compound, system, functional, remark, result
gaseous RhF(NH2)⁺, "triplet, cation of: amidofluororhodium", ωB97X-D3(BJ), a ground state's spin is unsure, distance between the rhodium and fluorine atoms 1.825 Å; distance between the rhodium and nitrogen atoms 1.827 Å; ∠F–Rh–N 103 °
gas-phase adduct of RhF6 with N2H4 preceding protonolysis to Rh(NH2NH)F5 and HF, spin-3/2 state, ωB97X-D3(BJ), -, Rh–F distance (bond broken in the reaction) 1.93 Å; Mayer bond order of the Rh–F bond broken in the reaction 0.58; H–N distance (bond broken in the reaction) 1.05 Å; Mayer bond order of the H–N bond broken in the reaction 0.86; distance between the Rh and N atoms that become bonded in the reaction 3.68 Å; Mayer bond order of the new Rh–N bond made by the reaction 0.00
gaseous RhF4⁻, "triplet, anion of: rhodium tetrafluoride", ωB97X-D3(BJ), -, center–ligand internuclear distance R(Rh–F) 1.895 Å; smallest angle subtended at rhodium by two bonded fluorine atoms 89 °; maximum bond angle θ(F-Rh-F) 180 °
activated complex through which RhF6 and Al(CH3)3 exchange ligands in the gas phase to form Rh(CH3)F5 and Al(CH3)2F, "quartet path, step 2 of 2", ωB97X-D3(BJ), -, Rh–F distance (bond broken in the reaction) 2.28 Å; Mayer bond order of the Rh–F bond broken in the reaction 0.28; Al–C distance (bond broken in the reaction) 4.23 Å; Mayer bond order of the Al–C bond broken in the reaction 0.00; distance between the Rh and C atoms that become bonded in the reaction 2.94 Å; Mayer bond order of the new Rh–C bond made by the reaction 0.36
gaseous RhF4⁺, "singlet, cation of: rhodium tetrafluoride", ωB97X-D3(BJ), a ground state's spin is unsure, center–ligand internuclear distance R(Rh–F) 1.762 Å; smallest angle subtended at rhodium by two bonded fluorine atoms 109 °; maximum bond angle θ(F-Rh-F) 110 °
ligand-exchange intermediate for RhF6(g) + Al(CH3)3(g) → Rh(CH3)F5(g) + Al(CH3)2F(g), "quartet, whose only reacting bonds are the old Rh-F and the new Al-F", ωB97X-D3(BJ), -, Rh–F distance (bond broken in the reaction) 1.99 Å; Mayer bond order of the Rh–F bond broken in the reaction 0.45; Al–C distance (bond broken in the reaction) 2.68 Å; Mayer bond order of the Al–C bond broken in the reaction 0.29; distance between the Rh and C atoms that become bonded in the reaction 4.83 Å; Mayer bond order of the new Rh–C bond made by the reaction 0.00
gaseous RhFCl2, name: dichlorofluororhodium, ωB97X-D3(BJ), -, distance between the rhodium and fluorine atoms 1.832 Å; center-to-ligand d_min(Rh–Cl) 2.162 Å; longest Rh(center)–Cl(ligand) distance 2.176 Å; chlorine–rhodium–chlorine angle 99 °; smallest Cl–Rh–F valence angle 102 °; maximum Cl-Rh-F angle 159 °
gaseous RhF6, -, PBE0-D3(BJ), -, "Rh–F(ligand) bond length at the Rh centre 1.811 Å; IAO atomic charge at the Rh center 2.26 e; q(Rh) from Bader analysis, central atom 2.55 e"
exchange reaction RhF6(g) + Si2H6(g) → RhHF5(g) + SiH3SiH2F(g), -, ωB97X-D3(BJ), -, length of the reacting Rh–F bond in the first reactant 1.81 Å; MBO(Rh–F) for the reacting bond in the first reactant 0.90; net charge on the Rh atom in reactant 1 by Hirshfeld partitioning 1.05 e; length of the reacting Si–H bond in the second reactant 1.49 Å; Mayer bond order (MBO) of the reactive Si–H bond in the second reactant 0.95; q_Hirshfeld(Si) at the reaction site in reactant 2 0.2 e
gaseous RhF, name: rhodium monofluoride, ωB97X-D3(BJ), -, distance between the rhodium and fluorine atoms 1.925 Å
activated complex through which RhF6 and AlCl3 exchange ligands in the gas phase to form RhClF5 and AlCl2F, "quartet path, step 1 of 2", ωB97X-D3(BJ), -, Rh–F distance (bond broken in the reaction) 2.22 Å; Mayer bond order of the Rh–F bond broken in the reaction 0.26; Al–Cl distance (bond broken in the reaction) 3.82 Å; Mayer bond order of the Al–Cl bond broken in the reaction 0.05; distance between the Rh and Cl atoms that become bonded in the reaction 4.05 Å; Mayer bond order of the new Rh–Cl bond made by the reaction 0.00